Simulation summary

amorphous Nb2O5, reaction Nb-O + NH3 → Nb-NH2 + H-O of one molecule with one Nb-O bond, at one 2 Å bond picked as typical, with the attacked Nb bonded to 6 O, and the leaving O to 2 Nb at an angle of 148° to the bond by r2SCAN on r2SCAN+rVV10 geometries (remark: barely checked against measurements; a learned potential made the glass; other bonds change too; probably about 0.2 eV too low, to judge by coupled cluster on molecules; the search is unsure in glasses with a metal; includes the molecule's move from another atom, where it may react more easily; the attacked bond doesn't fully break) -> ΔE‡ relative to the molecule's lowest minimum beside the bond 2.39 eV
GaN(10-10), with one NH2 on each top Ga and one H on each top N, etch step *Ga + *NH2 + HCl(g) + H2O(g) → *Ga-Cl + H2O(g) + NH3(g) (HCl turning NH2 into NH3, with H2O as the proton's relay), 0.99 nm² cell by RPBE//r2SCAN+rVV10 (remark: not checked against measurements; a higher saddle may lie on the way; a lower path may exist; the saddle covers only a later part of the step) -> activation energy barrier with the start of the path taken as zero 1.18 eV, ΔE_TS vs. isolated reactants 0.05 eV
NH₂/NH-terminated β-Si₃N₄(101̄0) (4.5 NH₂/nm², 4.5 NH/nm²), etch step (*N)3SiF + HF(g) → (*N)2SiF2 + *NH (HF breaking the Si-N back bond), cell area 1.32 nm² by RPBE//r2SCAN+rVV10 (remark: r2SCAN+rVV10 missed its lab check on barriers; a higher saddle may lie on the way) -> E(TS) − E(adsorbed reactants) 1.87 eV, ΔE_TS vs. isolated reactants 1.27 eV, activation energy of the reverse reaction 1.32 eV
clean InAs(110) slab, etch step (*AsF)(*F)2InF → the surface without it + InF3(g) (InF3 leaving; once the site has reacted with 3 F2), 1.57 nm² supercell by ωB97M-V//r2SCAN+rVV10 (remark: not checked against measurements; it's only for a move to another site; the saddle covers only part of the step; the saddle may be that of another motion) -> ΔE‡ 0.44 eV, energy barrier of the back reaction from the adsorbed products 0.44 eV, overall barrier including desorption (largest rise from any state to a later one) 2.12 eV
anatase TiO₂(001) ALD starting surface with 4.7 terminal hydroxyls (OH) per nm², reaction O-H* + TiI4 → O-TiI3* + HI (first ligand exchange), 1.28 nm² supercell by RPBE//r2SCAN+rVV10 (remark: r2SCAN+rVV10 missed its lab check on barriers; a lower path may exist; the saddle may be that of another motion) -> activation barrier, largest rise from a minimum to a saddle 0.73 eV, energy of the transition state above the separated reactants 1.22 eV, backward barrier, largest climb from a minimum to a saddle 0.59 eV, overall energy barrier including desorption (largest rise from any state to a later one) 1.22 eV
H-terminated Si(001)-(2×1) except at the reaction site, reaction PHC(CH3)3* → PH2* + CH2C(CH3)2(g) (β-hydride elimination; the group's β H atom goes to the P atom that bore the alkyl) at the two atoms of one dimer (Si-PHC(CH3)3 and Si-H), 2.36 nm² supercell by HSE06-D3(BJ)//r2SCAN+rVV10 (remark: not checked against measurements; a lower path may exist; a structure isn't fully relaxed) -> forward reaction barrier, E_a,fwd 2.68 eV, reverse barrier height with respect to the products in their adsorbed state 1.77 eV
H-terminated Ge(001)-(2×1) except at the reaction site, reaction GeCl4(g) → GeCl3* + Cl* (dissociative adsorption) at the two atoms of one dimer (bare Ge and bare Ge), 2.56 nm² supercell by HSE06-D3(BJ)//r2SCAN+rVV10 (remark: r2SCAN+rVV10 missed its lab check on barriers) -> surface reaction barrier from the adsorbed reactant, E_act 0.25 eV, energy of the transition state above the separated reactants -0.38 eV, reverse reaction barrier 2.38 eV, overall energy barrier (largest rise from any state to a later one) 0.25 eV
hydroxylated β-Ga2O3(010), with 5.8 terminal OH and 5.8 bridging OH per nm², reaction O-Sn(tBu)(NMe2)2* + H2O → O-Sn(tBu)(NMe2)(OH)* + HNMe2 (co-reactant's ligand exchange; following O-H* + Sn(tBu)(NMe2)3 → O-Sn(tBu)(NMe2)2* + HNMe2; the grafted Sn is bonded to one O and one OH of the surface), 1.37 nm² cell by rev-vdW-DF2//r2SCAN+rVV10 (remark: r2SCAN+rVV10 missed its lab check on barriers; a higher saddle may lie on the way; a lower path may exist; the barrier may be largely the molecule's release from another site) -> surface reaction barrier from the adsorbed reactant, E_act 0.87 eV, energy of the transition state above the separated reactants 0.19 eV, reverse barrier height with respect to the products in their adsorbed state 0.33 eV